Simulation summary

According to r2SCAN+rVV10, PbHfCl6 (space group P-31c) has a mean Pb Bader volume of 24.4 Å3, a mean Hf Bader volume of 11.5 Å3 and a mean Cl Bader volume of 32.8 Å3.
At the r²SCAN level, TaO (space group Pm-3m) shows a mean Ta Bader volume of 13.7 Å3 and a mean O Bader volume of 11.1 Å3.
According to r²SCAN, Ti4CoBi2 (space group I4/mcm) has a mean Ti Bader volume of 12.3 Å3, a mean Co Bader volume of 17.4 Å3 and a mean Bi Bader volume of 34.1 Å3.
At the r2SCAN+U level, KPu2Cl6 (space group P-31m) shows a mean K Bader volume of 22.8 Å3, a mean Pu Bader volume of 22.4 Å3 and a mean Cl Bader volume of 37.4 Å3.